Relaxed structures from a DFT study of interstitial H near the interface of SiO2 on Si(001) (model 2)

They can include metastable forms and reference structures, such as a clean host or a free molecule. Learned potentials proposed many of the starting structures, and made any amorphous part.

A periodic cell (H13O168Si334, net moment 1 μB), relaxed in HSE06:
515
Lattice="12.1738 12.1738 0 -12.1738 12.1738 0 0.0833 -0.0539 29.9199" pbc="T T T"
H -0.069 8.156 0.073
H -0.073 20.335 0.075
Si -3.124 6.939 0.229
Si -3.125 19.114 0.228
Si -5.143 10.746 0.554
Si 7.027 10.74 0.555
Si 4.108 5.255 0.683
O -4.333 7.926 0.687
O 7.836 7.919 0.696
Si 4.108 17.422 0.69
Si -11.241 12.575 0.836
Si 0.933 12.576 0.842
O -3.577 5.57 0.959
O -3.569 17.739 0.95
Si -2.121 3.005 1.111
O 3.898 6.804 1.088
Si -1.026 7.744 1.112
Si -2.117 15.18 1.117
O 3.89 18.971 1.091
Si -1.029 19.92 1.114
Si 0.013 4.094 1.235
O -10.129 11.425 1.169
O 2.046 11.426 1.174
H -8.643 13.398 1.169
H 3.528 13.395 1.171
Si -7.257 13.93 1.245
Si 4.915 13.925 1.248
Si 0.016 16.27 1.245
Si -1.262 11.635 1.286
Si 10.912 11.635 1.284
O 2.989 9.099 1.908
O 2.99 21.272 1.908
Si -4.859 8.843 1.958
Si 7.312 8.841 1.964
Si -6.016 12.225 2.228
Si 6.155 12.218 2.23
Si 1.131 2.334 2.306
Si -3.437 4.586 2.257
Si 1.131 14.507 2.313
Si -3.437 16.762 2.257
Si 3.547 7.653 2.435
Si -7.43 15.934 2.38
Si 4.743 15.927 2.386
Si 3.547 19.826 2.436
Si -0.126 6.062 2.483
Si -1.178 9.645 2.485
Si -9.657 10.561 2.472
Si 2.517 10.56 2.476
Si -2.247 13.319 2.503
Si 9.926 13.319 2.501
Si -0.127 18.241 2.487
Si -1.18 21.821 2.487
Si -6.58 8.005 3.523
Si 5.591 8.004 3.529
Si -3.141 9.185 3.636
Si 9.031 9.186 3.637
Si -7.813 11.496 3.622
Si 4.36 11.491 3.628
Si 7.936 12.828 3.65
Si -5.434 16.443 3.551
Si 6.741 16.439 3.553
Si 2.96 3.004 3.683
Si 1.796 6.674 3.712
Si -4.237 12.831 3.653
Si 2.96 15.173 3.69
Si 1.796 18.849 3.716
Si -1.899 5.453 3.842
Si 0.638 10.215 3.844
Si -1.901 17.63 3.843
Si 0.639 22.392 3.842
Si -0.522 1.812 3.886
Si -0.522 13.984 3.891
Si -6.038 6.123 4.903
Si 6.134 6.124 4.908
Si -7.23 9.718 5.025
Si 4.943 9.713 5.035
Si -3.676 10.99 5.032
Si 8.494 10.99 5.032
Si -8.49 13.34 4.976
Si 3.684 13.332 4.983
Si -4.862 14.649 5.002
Si 7.313 14.642 5
Si 2.395 4.836 5.053
Si -2.533 7.348 5.057
Si 0.053 12.1 5.14
Si 2.394 17.007 5.056
Si -2.536 19.523 5.058
Si 0.052 24.278 5.137
Si -1.197 3.649 5.173
Si 1.226 8.423 5.18
Si -1.199 15.826 5.171
Si 1.226 20.601 5.18
Si 4.294 5.476 6.313
Si 4.298 17.647 6.307
Si -4.315 6.699 6.411
Si -0.669 7.882 6.442
Si -9.062 9.095 6.406
Si 3.108 9.087 6.414
Si -5.467 10.361 6.411
Si 6.709 10.354 6.419
Si -1.83 11.532 6.415
Si 10.34 11.534 6.409
Si -10.272 12.739 6.417
Si 1.902 12.727 6.423
Si -6.684 14.004 6.355
Si 5.495 13.991 6.355
Si -3.059 15.203 6.435
Si 9.114 15.196 6.434
Si -4.317 18.872 6.416
Si -0.671 20.056 6.439
Si 0.625 4.271 6.49
Si 0.623 16.44 6.493
Si -6.075 12.188 7.74
Si 6.098 12.176 7.75
Si -7.286 15.834 7.72
Si 4.895 15.825 7.708
Si 3.69 19.442 7.738
Si 1.262 2.401 7.768
Si -3.668 4.865 7.764
Si -0.024 6.086 7.824
Si 3.686 7.264 7.752
Si -4.894 8.529 7.765
Si 7.281 8.523 7.777
Si -1.225 9.721 7.791
Si -9.68 10.924 7.771
Si 2.489 10.912 7.783
Si -2.429 13.362 7.765
Si 9.739 13.356 7.769
Si 1.262 14.564 7.768
Si -3.669 17.043 7.771
Si -0.027 18.259 7.82
Si -1.233 21.897 7.783
Si -0.581 1.782 9.104
Si 3.076 3.039 9.118
Si 1.84 6.71 9.129
Si -6.704 7.913 9.128
Si 5.468 7.908 9.141
Si -3.068 9.121 9.118
Si 9.113 9.11 9.127
Si 0.635 10.32 9.128
Si -7.874 11.577 9.122
Si 4.298 11.555 9.132
Si 7.923 12.738 9.121
Si -4.251 12.76 9.11
Si -0.577 13.942 9.111
Si 3.088 15.196 9.102
Si -5.483 16.422 9.131
Si 6.695 16.413 9.122
Si 1.846 18.884 9.109
Si 0.631 22.506 9.1
Si -1.852 5.457 9.151
Si -1.849 17.63 9.156
Si -1.211 15.764 10.448
Si 2.473 17.037 10.426
Si -1.227 3.595 10.455
Si 2.449 4.871 10.463
Si -6.065 6.093 10.463
Si 6.105 6.095 10.486
Si -2.454 7.316 10.473
Si 1.242 8.522 10.525
Si 4.873 9.739 10.505
Si -7.295 9.757 10.48
Si -3.646 10.948 10.481
Si 8.521 10.921 10.503
Si 0.028 12.127 10.508
Si -8.493 13.385 10.495
Si 3.674 13.366 10.49
Si -4.879 14.564 10.466
Si 7.291 14.551 10.461
Si -2.442 19.485 10.492
Si 1.242 20.709 10.484
Si 0.031 24.312 10.482
Si 0.643 16.405 11.743
Si 0.599 4.252 11.78
Si 4.28 5.479 11.828
Si -4.261 6.727 11.841
Si -0.645 7.943 11.832
Si -9.119 9.184 11.849
Si -5.473 10.37 11.832
Si 10.379 11.511 11.835
Si -3.036 15.128 11.796
Si 9.12 15.126 11.801
Si 4.29 17.646 11.8
Si -0.607 20.111 11.826
Si 3.065 9.156 11.9
Si 6.694 10.327 11.868
Si -1.813 11.508 11.858
Si -10.313 12.739 11.853
Si 1.867 12.725 11.871
Si 5.492 13.944 11.863
Si -6.678 13.976 11.878
Si -4.256 18.898 11.861
Si 1.244 2.434 13.117
Si -3.678 4.815 13.072
Si -0.081 6.077 13.1
Si 1.262 14.609 13.12
Si -3.629 16.99 13.07
Si 0.022 18.233 13.061
Si 3.715 19.508 13.114
Si 3.715 7.305 13.195
Si -4.815 8.602 13.202
Si -2.453 13.314 13.203
Si 9.711 13.297 13.19
Si -7.241 15.849 13.193
Si 4.914 15.817 13.157
Si 7.337 8.56 13.268
Si -1.207 9.726 13.3
Si -9.729 10.948 13.321
Si 2.431 10.93 13.349
Si -6.13 12.127 13.256
Si 6.029 12.101 13.264
Si -1.157 21.917 13.268
Si 1.84 18.908 14.348
Si -0.584 1.787 14.429
Si -1.917 5.413 14.448
Si 1.752 6.758 14.352
Si -0.564 13.981 14.435
Si -1.801 17.582 14.377
Si 3.082 3.02 14.468
Si -6.641 7.958 14.491
Si 3.095 15.198 14.476
Si -5.368 16.432 14.525
Si 6.745 16.422 14.512
Si 5.532 7.866 14.636
Si 9.189 9.199 14.642
Si -4.293 12.689 14.588
Si 7.873 12.669 14.581
Si -3.039 9.167 14.69
Si 0.573 10.358 14.742
Si -7.9 11.495 14.729
Si 0.622 22.523 14.733
Si 4.264 11.471 14.756
Si 2.325 4.914 15.602
Si 2.569 17.148 15.657
Si -2.512 19.344 15.727
Si -1.295 3.556 15.76
Si -5.817 6.192 15.784
Si -2.788 7.106 15.843
Si 7.368 14.582 15.835
Si -1.176 15.788 15.764
Si -8.523 13.444 15.936
Si 3.654 13.441 15.945
Si -4.769 14.601 15.851
Si -5.493 18.365 15.868
Si 1.245 20.542 15.934
Si -0.034 0.132 15.984
Si 1.082 8.363 15.952
Si -0.022 12.33 15.995
Si 4.835 9.536 16.146
Si -7.284 9.575 16.095
Si -3.673 10.992 16.143
Si 8.489 10.961 16.137
O -3.982 18.863 16.335
O -4.314 6.649 16.411
Si 0.492 4.42 16.934
Si 0.646 16.67 16.929
Si 4.244 18.201 16.992
Si 3.664 6.018 17.088
Si -0.735 7.26 17.117
Si -0.558 19.498 17.084
Si 10.096 12.423 17.221
Si -2.061 12.463 17.221
Si 5.54 14.14 17.182
Si -6.647 14.194 17.167
Si 9.295 14.728 17.178
Si -2.811 14.789 17.165
H -6.154 18.079 17.169
Si 3.081 8.288 17.304
Si -10.401 13.07 17.313
Si 1.786 13.097 17.331
Si 3.261 20.396 17.261
Si 6.742 9.947 17.54
Si -5.425 10.011 17.534
O -0.12 5.816 17.562
O 0.029 18.055 17.58
O -6.959 15.59 17.94
O 5.319 15.503 18.041
H -10.031 11.943 18.205
H 2.156 11.972 18.225
O 5.982 13.007 18.25
O -6.223 13.105 18.291
Si 1.409 2.963 18.491
O -0.869 8.022 18.536
Si 1.477 15.191 18.497
O -0.822 20.287 18.469
O -3.07 3.315 18.645
O -3.034 15.55 18.627
Si 4.152 4.398 18.667
Si 4.288 16.579 18.667
O 2.932 8.611 18.91
O 3.012 20.672 18.866
Si 6.011 11.596 19.018
Si -6.176 11.665 19.007
O 2.912 15.789 19.009
O 2.844 3.514 19.057
O -2.212 10.166 19.121
O 9.911 10.156 19.169
Si 7.303 8.389 19.343
O -3.365 7.898 19.444
Si -4.913 8.445 19.357
Si 10.487 11.65 19.386
Si -1.665 11.664 19.375
O -3.322 20.008 19.38
O 6.262 7.138 19.501
O -5.928 7.168 19.495
Si -1.933 8.648 19.548
Si -1.915 20.804 19.511
O 4.532 11.34 19.637
O -7.652 11.383 19.62
O 0.405 2.895 19.759
O -0.102 11.708 19.843
O 0.508 15.135 19.793
O -0.123 23.869 19.853
O 4.844 4.949 20.016
O 4.901 17.125 20.058
O -5.12 11.731 20.236
Si -3.253 15.393 20.228
Si 8.877 15.363 20.247
O 7.059 11.688 20.252
Si 2.917 8.343 20.51
O 7.865 14.144 20.538
O -4.255 14.163 20.496
Si 2.94 20.491 20.475
Si 5.361 6.356 20.613
H 7.118 9.209 20.561
H -5.148 9.261 20.569
O -2.529 12.229 20.624
O 9.635 12.251 20.625
Si 5.386 18.55 20.636
O -9.859 12.198 20.799
O 2.334 12.186 20.806
O 4.052 7.262 20.945
O -1.836 15.074 20.926
O 1.445 20.07 20.919
O -1.192 20.797 20.942
O -1.891 2.881 20.974
O -3.95 4.491 20.962
O 1.43 7.914 20.968
O -1.206 8.673 20.978
Si -8.534 11.269 20.964
Si 3.658 11.259 20.989
Si -4.046 12.648 21.007
Si 8.111 12.626 21.026
O -3.92 16.673 20.969
O 4.067 19.433 20.985
Si -0.305 2.749 21.191
O -8.942 9.731 21.178
Si -11.435 12.111 21.172
Si 0.756 12.111 21.168
Si -0.257 14.942 21.191
O 3.247 9.728 21.255
Si 0.007 7.919 21.737
Si 0.031 20.068 21.704
O 0.161 1.318 21.773
O -0.479 6.387 21.826
O 0.186 13.498 21.757
O -0.442 18.533 21.808
O -5.86 6.004 21.919
O -5.898 18.129 21.898
O -7.644 11.703 22.23
O 4.554 11.725 22.239
O 0.118 3.865 22.259
O 0.624 10.987 22.292
O 0.127 16.022 22.309
Si -4.842 16.95 22.287
Si 7.335 16.966 22.296
O 0.628 23.16 22.296
H -4.222 12.513 22.454
H 7.945 12.472 22.472
O -5.581 15.573 22.737
O 6.571 15.605 22.754
Si -0.175 5.283 22.95
Si -0.171 17.455 22.963
O 0.098 8.645 23.19
O 0.117 20.802 23.154
O -3.922 5.217 23.568
Si 0.038 10.22 23.567
O -3.947 17.398 23.567
Si 0.044 22.371 23.558
O 1.139 5.77 23.728
O -7.201 13.733 23.738
O 10.707 10.726 23.808
O -1.469 10.761 23.81
Si -7.579 12.171 23.767
Si 4.605 12.186 23.778
O 4.97 13.75 23.755
O 1.132 17.954 23.751
O -1.364 5.28 24.024
O -1.385 17.473 24.009
Si -6.069 14.814 24.083
Si 6.106 14.827 24.096
O -9.025 11.913 24.44
O 3.155 11.92 24.441
Si -2.76 4.787 24.618
O -6.462 11.383 24.611
O 5.721 11.399 24.624
Si -2.776 16.976 24.611
O -2.634 3.176 24.751
O -3.971 10.636 24.792
O 8.205 10.62 24.796
O -4.859 14.044 24.849
O 7.325 14.044 24.835
O -2.651 15.366 24.751
O 0.969 10.509 24.864
O 0.973 22.652 24.858
O 3.22 5.237 25.031
O 5.598 6.355 24.964
O -5.85 8.873 24.973
O 6.308 8.879 24.971
Si -2.456 11.107 25.041
Si 9.722 11.088 25.038
O -6.719 15.921 25.048
O 3.219 17.397 25.042
O 5.591 18.529 24.971
O 5.468 15.92 25.085
Si 1.635 5.405 25.204
O -2.53 12.722 25.233
O 9.647 12.705 25.222
Si 1.637 17.578 25.22
Si -5.453 10.388 25.358
Si 6.72 10.388 25.363
Si 4.73 5.099 25.495
Si -9.795 10.976 25.497
Si 2.381 10.989 25.5
Si -3.355 14.1 25.458
Si 8.826 14.085 25.45
Si 4.729 17.272 25.512
O 0.97 3.981 25.638
O 0.961 16.157 25.648
Si -6.139 7.598 25.9
Si 6.027 7.6 25.896
O -8.872 9.713 25.905
O 3.295 9.718 25.902
O -2.996 5.464 26.073
O -3.004 17.658 26.065
O 1.253 6.625 26.202
O -1.869 10.202 26.242
O 10.307 10.189 26.244
O 1.265 18.797 26.221
O -9.271 14.616 26.562
O 2.897 14.625 26.576
O -4.815 7.236 26.749
Si 1.377 2.911 26.79
O 7.349 7.249 26.752
Si 1.368 15.087 26.8
O 0.442 1.565 26.854
O -7.333 7.908 26.94
O 4.825 7.9 26.931
O -10.051 11.757 26.883
O 2.132 11.767 26.889
O 0.437 13.739 26.86
O -5.522 10.549 26.986
O 6.652 10.544 26.991
O -3.406 14.396 27.042
O 8.769 14.38 27.034
O 4.729 5.14 27.11
O 4.728 17.324 27.127
H -8.556 14.808 27.174
H 3.611 14.81 27.191
Si -3.912 6.015 27.289
Si -8.453 8.998 27.302
Si 3.712 8.996 27.297
Si -3.917 18.202 27.286
O -0.17 8.508 27.509
O -0.16 20.683 27.52
Si 1.072 7.433 27.594
Si -1.054 9.883 27.587
Si 1.083 19.609 27.61
Si -1.053 22.053 27.591
Si -11.282 12.406 27.691
Si 0.895 12.407 27.695
O -4.88 16.982 27.765
O 7.294 16.973 27.771
O 2.406 8.295 27.935
O -0.17 11.209 27.875
O 2.418 20.471 27.946
O -0.178 23.387 27.874
O -6.753 15.081 28.097
O 5.412 15.081 28.104
O 1.171 3.694 28.17
O 1.154 15.871 28.179
Si -6.413 16.672 28.155
Si 5.761 16.67 28.165
O -7.757 10.045 28.337
O 4.413 10.037 28.334
O -6.687 12.46 28.294
O 5.479 12.455 28.296
Si -6.348 10.864 28.371
Si 5.82 10.859 28.374
O -3.043 6.574 28.542
O -2.885 12.334 28.532
O 9.284 12.326 28.533
O -3.047 18.758 28.54
Si -3.305 13.896 28.558
Si 8.865 13.888 28.553
O 0.902 6.279 28.736
O -2.174 9.794 28.776
O 0.913 18.457 28.753
O -2.174 21.963 28.78
Si -6.322 13.841 29.059
Si 5.847 13.837 29.06
O -10.903 12.902 29.187
O 1.271 12.903 29.192
Si 1.301 4.797 29.318
O -4.73 13.983 29.306
O 7.44 13.979 29.299
Si 1.303 16.971 29.328
O -2.323 2.65 29.424
O -2.317 14.828 29.43
Si -2.78 11.096 29.608
Si 9.391 11.09 29.61
O -6.701 17.293 29.607
O 5.478 17.288 29.62
O 2.859 4.752 29.802
O 2.865 16.914 29.801
